DFT results

According to r2SCAN+rVV10//rev-vdW-DF2, transfer of the CH3C(CH2)C(CH2)CH2 ligand from adsorbed Ru(CH3C(CH2)C(CH2)CH2) to the Ru(10-15) surface, giving Ru* and CH3C(CH2)C(CH2)CH2* (remark: the same calculation in rev-vdW-DF2 missed its lab check; the saddle has no imaginary mode on a rigid slab; the barrier may be far too high, as the path may not begin at the reactant's lowest pose) has an E_TS − E_IS, with the adsorbed reactant as initial state of 0.82 eV.
At the RPBE//rev-vdW-DF2 level, Al(CH3)3* → Al(CH3)2* + CH3* on Mo(110) precovered with 10.7 F atoms/nm² (1.12 nm² cell) (remark: the layer has a lower arrangement that the search missed; the saddle has no imaginary mode on a rigid slab; the layer rearranges into a higher form than its reference, and a lower one may exist) shows an apparent activation energy relative to the gas-phase reactant of 0.07 eV.
At the LC-ωPBE-D3(BJ)/SMD//B3LYP-D4 level, the aqueous cleavage of the Si-H bond of SiH(SiH3)2-H (a cluster model of silicon) by OH⁻ with N(CH3)4⁺ (3 further explicit waters, etchant at 1 mol/L, its parts already together, associative path) (remark: this method missed its lab check; in ωB97M-V/SMD it lies below a neighboring minimum, so is no barrier from that side) shows a relative Gibbs energy of the third transition state (hydrogen transfer, 25 °C, separated reactants = 0) of 55.0 kJ/mol.
At the r2SCAN on HSE06 geometries level, the gallium self-interstitial (Ga_{i}) in zinc-blende GaP (space group #216) (charge 0, spin 1/2, about Cs symmetry, nucleus: P with 4 Ga at 2.33 to 2.36 Å, 5.16 Å from the atom with the most spin) (remark: this charge is never the stable one; the state is in doubt; the isotropic part lacks core polarization) shows an isotropic ³¹P hyperfine coupling constant of 54.9 MHz and an axial hyperfine parameter b of phosphorus-31 (with A∥ = a + 2b) of 4.16 MHz.
According to HSE06-D3(BJ)//r2SCAN+rVV10 with a ωB97M-V cluster correction, the reaction O-SiH2(NEt2)* + H → O-SiH2(NEtCHMe)* + H2 (hydrogen abstraction by a radical; following O-H* + SiH2(NEt2)2 → O-SiH2(NEt2)* + HNEt2; the grafted Si is bonded to one O of the surface) on (101) face of α-cristobalite (SiO2) bearing 4.9 single silanols (≡Si–OH) per square nanometre (1.63 nm² cell) (remark: not checked against measurements) has an E_act (adsorbed reactants → TS) of 0.12 eV, an energy of the transition state with respect to the infinitely separated reactants of 0.27 eV, a reverse activation energy relative to the adsorbed products of 0.70 eV and an effective activation barrier E_eff (maximum height of any state above any preceding state, desorption included) of 0.27 eV.
According to ωB97M-V/SMD//B3LYP-D4 with 12 explicit outer waters plus a DLPNO-CCSD(T) correction found without them, the acid dissociation [WO2(C2H4NO2)(OH)(H2O)] ⇌ [WO2(C2H4NO2)(OH)2]⁻ + H⁺ in water (ligand, in any protonation state: glycinate) (remark: the same calculation in ωB97M-V/SMD missed its lab check; the method's mean absolute error on like measurements is 1.9 log units) has a −log₁₀ K_a (T = 25 °C) of 3.9.
At the HSE level, Al on Ta's site in ferroelectric LiTaO3 (space group R3c) (remark: this charge state isn't settled) shows a shortest Al–O bond length, q = +4 of 1.73 angstrom, a displacement of Al from the lattice site in charge state +4 of 0.71 angstrom, a shortest Al–O bond length, q = +3 of 1.73 angstrom, a displacement of Al from the lattice site in charge state +3 of 0.71 angstrom, a shortest Al–O bond length, q = +2 of 1.73 angstrom and a displacement of Al from the lattice site in charge state +2 of 0.63 angstrom.
According to HSE06-D3(BJ)//r2SCAN+rVV10, the etch step CF4(g) → CF3 (on 1 Ge) + F (on 1 Ge) (CF4 breaking its C-F bond) on clean Ge(100)-p(2×2) with buckled dimers (1.28 nm² cell) (remark: not checked against measurements) has an E_ads before reaction (negative = bound) of -0.16 eV and an energy change from the separated reactants to the product of -1.24 eV.
At the r2SCAN on HSE06 geometries level, a pair made of substitutional aluminum and substitutional gold (Al_{Si}–Au_{Si}) in c-Si (charge -1, spin 1/2, about Cs symmetry, nucleus: Si with 4 Si at 2.35 to 2.37 Å, 2.36 Å from the atom with the most spin, mean of 2 alike) shows an atomic spin population (Voronoi partitioning) of 0.034 electrons.
At the HSE06 (partly with r2SCAN force constants) + T-matrix and Boltzmann transport level, an antimony substitutional on aluminum (Sb_{Al}) in wurtzite AlN (charge +2, no free-carrier scattering, 1e20 defects/cm³, averaged over directions) (remark: the same calculation in r2SCAN missed its lab check on dopants that give free carriers; the defect's scattering is probably a little low) shows a κ_lat at room temperature with boundary scattering (L = 20 nm) of 27.9 W/mK, a κ_lat at room temperature with boundary scattering (L = 100 nm) of 54.9 W/mK and a κ_lat at room temperature with boundary scattering (L = 1000 nm) of 83.1 W/mK.
At the r²SCAN level, a Ga atom (bonded to 4 O; to 5 O without the defect; 2.54 Å from the defect) at an O vacancy holding one H (charge +1; as H on metal; the missing O was bonded to 3 Ga; nearest metals Ga at 1.7 Å, Ga at 1.9 Å, Ga at 2.5 Å, Ga at 3.1 Å and Ga at 3.5 Å) in amorphous Ga2O3 (remark: not checked against measurements; a learned potential made the glass; without the cell's charged background, about 0.2 eV higher per unit of positive charge; with the core hole its sign may differ) shows a Ga 1s binding energy shift without final-state effects, relative to the Ga average in the defect-free film of 0.95 eV and a change in the atom's initial-state Ga 1s binding energy on introducing the defect of 0.76 eV.
According to scalar-relativistic ωB97M-V, the C–F pair (neutral atoms, isolated) (lowest electronic state found, relative to the separate atoms) (remark: not checked against measurements) has a potential energy of interaction with the atoms 0.6 Å apart of 73.12 eV, a potential energy of interaction with the atoms 0.7 Å apart of 33.87 eV, a potential energy of interaction with the atoms 0.8 Å apart of 13.49 eV, a potential energy of interaction with the atoms 0.9 Å apart of 2.911 eV, a potential energy of interaction with the atoms 1 Å apart of -2.369 eV and a potential energy of interaction with the atoms 1.1 Å apart of -4.793 eV.
At the rev-vdW-DF2 level, H2 on Si/Ti-terminated Ti5Si3(0001) (remark: this method missed its lab check on binding energies; the program warned about an electronic state) shows a Gibbs free energy change on adsorption (harmonic) at 200 °C and 10 Pa of 0.58 eV, a Gibbs free energy change on adsorption (harmonic) at 300 °C and 10 Pa of 0.77 eV and a Gibbs free energy change on adsorption (harmonic) at 400 °C and 10 Pa of 0.95 eV.
According to rev-vdW-DF2, SiH3* on Si-terminated TiSi2(021) (C49 phase, cell with a < c < b) has a shortest bond from adsorbate Si to surface Si of 2.31 angstrom, a nearest surface Ti distance from adsorbate Si of 2.89 angstrom, a nearest surface Ti distance from adsorbate H of 1.98 angstrom and a length of the longest Si-H bond within the adsorbed species of 1.56 angstrom.
According to r2SCAN+rVV10, the etch step (*N)2(*NH)SiBr + HF(g) + H2O(g) → (*N)2SiBrF···*NH2 + H2O(g) (HF adding across the Si-N back bond (to *NH), with H2O as the proton's relay) on (0001) surface of β-Si3N4 terminated by NH2 (6.0 nm⁻²) and NH (6.0 nm⁻²) (1.50 nm² cell) (remark: this method missed its lab check on barriers) has an E_act (adsorbed reactants → TS) of 1.64 eV and an E_TS (relative to separated reactants) of 0.38 eV.
According to RPBE on rescaled r2SCAN geometries, a free-standing 1.91 nm thick (111) film of Au (space group Fm-3m) (8 atomic layers, 300 K, current along [10-1]) (remark: not checked against measurements) has a ballistic conductance per unit width at E − E_F = -0.2 eV of 21.3 G₀/nm, a ballistic conductance per unit width at E − E_F = -0.1 eV of 21.5 G₀/nm, a ballistic conductance per unit width at E − E_F = +0.1 eV of 22.2 G₀/nm and a ballistic conductance per unit width at E − E_F = +0.2 eV of 22.5 G₀/nm.
At the RPBE at r2SCAN's lattice level, a pair made of a phosphorus substitutional on carbon and the carbon self-interstitial (P_{C}–C_{i}) in 4H-SiC (4H polytype, charge +1, C1 symmetry, local vibrational mode: the 2nd highest of 2) (remark: may lie within the host's longitudinal optical band) shows a wave number within the harmonic approximation of 948 1/cm.
According to B2GP-PLYP-D3(BJ)//ωB97X-D3(BJ), gaseous W(OH)3 (name: trihydroxotungsten) (remark: not checked against measurements; a ground state's spin is unsure; spin-contaminated) has an EA_vert of 0.64 eV and an adiabatic electron affinity (AEA) of 0.82 eV.
At the HSE level, V_O near the a-HfO2/a-InGaZnO4 interface (6.4 Å into the amorphous InGaZnO4 from interface 1, at a site bonded to 1 Ga + 2 In + 1 Zn) (remark: one site in one model; one charge is only metastable; the glass itself may hold the carrier; the defect moves or rebonds away from this site; not converged with the cell's size; a lower structure may be missing; this method missed its lab check; includes rebonding) shows an offset ΔQ of the potential energy minima in the configuration coordinate diagram, +2/0 of 26.5 amu^½ Å.
At the r2SCAN-D4//ωB97X-D3(BJ) level, the gas-phase dipolar dissociation e⁻ + Ni(C2H4)(CO) → Ni(CO)⁻ + C2H4⁺ + e⁻ (remark: not checked against measurements) shows a thermodynamic threshold energy at 0 K of 11.32 eV.
According to transition-state theory with Eckart tunneling on PW6B95-D3(BJ)//ωB97X-D3(BJ), the ligand-exchange channel of the gas-phase HfCl4 + SiH3N(CH3)2 reaction leading to Hf(N(CH3)2)Cl3 + SiH3Cl (remark: not checked against measurements) has a log10 of the bimolecular rate constant in cm³/(molecule·s) at 100 °C (high-pressure limit) of -18.8, a log10 of the bimolecular rate constant in cm³/(molecule·s) at 200 °C (high-pressure limit) of -18.0, a log10 of the bimolecular rate constant in cm³/(molecule·s) at 300 °C (high-pressure limit) of -17.5 and a log10 of the bimolecular rate constant in cm³/(molecule·s) at 400 °C (high-pressure limit) of -17.1.
At the RPBE + dilute-defect thermodynamics level, silicon on the cobalt site (Si_{Co}) in CoSi2 (space group #225) (remark: not checked against measurements) shows an apparent activation energy of defect formation at 300 °C in the perfectly stoichiometric compound of 0.53 eV, an apparent activation energy of defect formation at 300 °C for a 0.2 at.% Co excess of 1.46 eV and an apparent activation energy of defect formation at 300 °C for a 0.2 at.% Si excess of -0.01 eV.
At the r²SCAN level, an O atom (bonded to 3 Ga and 1 Zn at 1.92 to 2.14 Å) in low-density non-crystalline InGaZnO4 (mass density 5.53 g/cm³) (defect-free, quenched sample 7) (remark: such values missed their lab check; a learned potential made the glass) shows a ¹⁷O C_Q of 4.28 MHz and an asymmetry η_Q of the quadrupole coupling tensor of 0.62.
According to r²SCAN, a dangling bond on an N atom bonded to two Si, near the Si3N4–Si(111) interface (0.8 Å into the amorphous Si3N4 from interface 1) (remark: one site in one model; one charge is only metastable; a nearby site is lower; a lower state of another sort isn't counted; the same calculation in HSE06 missed its lab check) has an E_t − E_v (+1/0), Si of -1.44 eV.
According to rev-vdW-DF2 on r2SCAN+rVV10 geometries, Sr adatom on free-standing graphene with a 21.8° tilt grain boundary of pentagon-heptagon pairs (remark: not checked against measurements) has a through-sheet diffusion barrier from where the atom lands of 11.04 eV.
At the ωB97X-D3(BJ) level, gaseous c-C3F6O (name: hexafluoropropylene oxide) shows a lowest Hirshfeld partial charge on any F atom of -0.07 e, a max. Hirshfeld charge on one F atom of -0.05 e, a lowest Hirshfeld partial charge on any C atom of 0.07 e, a max. Hirshfeld charge on one C atom of 0.21 e and a net atomic charge of oxygen in the Hirshfeld scheme of -0.14 e.
According to harmonic transition-state theory on RPBE//rev-vdW-DF2, the CH3CH2OH* + Cl* → CH3CH2O* + HCl* step on the (111) surface of Rh (remark: a lower path, on which other bonds change too, may exist) has a log₁₀(k_1/s⁻¹), forward step, per site with θ = 1 for each adsorbed reactant, T = 200 °C of -0.3, a log₁₀(k_1/s⁻¹), forward step, per site with θ = 1 for each adsorbed reactant, T = 300 °C of 2.3, a log₁₀(k_1/s⁻¹), forward step, per site with θ = 1 for each adsorbed reactant, T = 400 °C of 4.1 and a common logarithm of the rate constant of the back reaction in s⁻¹ per site, at 300 °C and unit coverages of 11.1.
At the r²SCAN level, a regular Al-O bond near the interface of amorphous Al2O3 on β-Ga2O3(-201) (1.7 Å into the amorphous Al2O3 from interface 1, total charge 0, reaction: among the atoms of Al-O + H2, a step that breaks Al-O and forms Al-H) (remark: one path at one site in one model; an end point may not be fully relaxed; not checked against measurements) shows a final-state energy on the reaction path, measured from the unreacted neutral site and isolated H2 of 2.16 eV.
According to ωB97M-V//ωB97X-D3(BJ), the gas-phase dissociation C2H3⁻ → CH2 + CH⁻ (parent molecule: vinyl radical) (remark: not checked against measurements) has a dissociation energy D_0 of 6.51 eV.
At the PBE0-D3(BJ)/SMD//B3LYP-D4 level, the aqueous-phase hydrolysis of the Si-O linkage by water in the Si(OSiH3)(OH)2-OSiH3 cluster representing SiO2 (3 further explicit waters, in pure water, associative path) (remark: this method missed its lab check; the change with temperature is unreliable) shows a log10 of the Eyring rate constant per bond (s⁻¹) in pure water at 80 °C of -1.5 and a log10 of the Eyring rate constant per bond (s⁻¹) in pure water at 160 °C of -0.8.
According to HSE, orthorhombic PtSi (space group Pnma) (remark: not checked against measurements; the lattice has imaginary phonons at 295 K in one or more functionals) has an areal ballistic conductance for transport normal to the (001) plane of 0.396 ×10¹⁵ S/m², an areal ballistic conductance for transport normal to the (100) plane of 0.456 ×10¹⁵ S/m², an areal ballistic conductance for transport normal to the (010) plane of 0.437 ×10¹⁵ S/m², an areal ballistic conductance for transport normal to the (110) plane of 0.446 ×10¹⁵ S/m², an areal ballistic conductance for transport normal to the (101) plane of 0.455 ×10¹⁵ S/m² and an areal ballistic conductance for transport normal to the (011) plane of 0.440 ×10¹⁵ S/m².
At the LAK + Boltzmann transport with a constant mean free path level, Au2LaSi2 (space group #139) (r2SCAN structure) (remark: the same calculation in r2SCAN missed its lab check) shows an ordinary low-field Hall coefficient R_H for B ∥ a at 295 K (negative for electrons) of 4.29 ×10⁻¹⁰ m³/C, a low-field ordinary R_H (295 K, H ∥ c) of 1.88 ×10⁻¹⁰ m³/C and an ordinary R_H at 295 K (low-field limit, directional average, negative if electron-like) of 3.49 ×10⁻¹⁰ m³/C.